Computed values

Calculations on intermetallic Ca₃La₂Au₂ in C2/m, monoclinic with r²SCAN yield a DOS at EF of 0.78 per eV per atom. With r2SCAN+rVV10, we obtain for Ba2PbPuS5 in Cmc21 a DOS at EF of 0.19 per eV per atom. With r²SCAN, we obtain for Pd₈CuSb₂ (palladium copper antimonide) in Immm, orthorhombic a DOS at EF of 0.31 per eV per atom. With r²SCAN, we obtain for intermetallic Zr₆RuZn₅ in Cmmm, orthorhombic a DOS at EF of 0.22 per eV per atom. With r²SCAN, we obtain for intermetallic Mg₈Pt₂Ag in Imm2, orthorhombic a DOS at EF of 0.35 per eV per atom. Calculations on ordered BaSn₀.₅Ge₁.₅ in Fmmm, orthorhombic with r²SCAN yield a DOS at EF of 0.43 per eV per atom. With r²SCAN, we obtain for intermetallic RhIr₂Zn₈ in Immm, orthorhombic a DOS at EF of 0.28 per eV per atom. With r2SCAN+rVV10, we obtain for Cu₂SnTe₃ (copper tin telluride) in Fdd2, orthorhombic a DOS at EF of 0.052 per eV per atom. With r²SCAN, we obtain for intermetallic TiV₃W₄ in Pmmm, orthorhombic a DOS at EF of 1.03 per eV per atom. Calculations on intermetallic Pu₂Rh₃Ga in R3̄m, rhombohedral with r²SCAN yield a DOS at EF of 0.75 per eV per atom. With r²SCAN, we obtain for HfTi4Al in Cmmm a DOS at EF of 1.19 per eV per atom. Calculations on intermetallic LaSc₂Rh in P4/mmm, tetragonal with r²SCAN yield a DOS at EF of 1.10 per eV per atom. Calculations on Ga2GeBi in I-42d with r2SCAN+rVV10 yield a DOS at EF of 0.52 per eV per atom. Calculations on Mg3Au2Zn2P4 in P-3m1 with r²SCAN yield a DOS at EF of 0.11 per eV per atom. With r2SCAN+rVV10, we obtain for In7SnBi5 in Cm a DOS at EF of 0.44 per eV per atom. Calculations on Ni8Al2Sb in C2/m with r²SCAN yield a DOS at EF of 0.79 per eV per atom.